Calculated properties

Q: What does MACE-MPA-0 (machine-learned potential) give for MgHfSi2O7 (C2) (uniaxial [010] strain of +1.5%)?
A: The volume is 11.9 Å³/atom.

Task: estimate the PET-MAD-S 1.6 (machine-learned potential) result for WVC2 (Pmm2).
Answer: volume 9.9 Å³/atom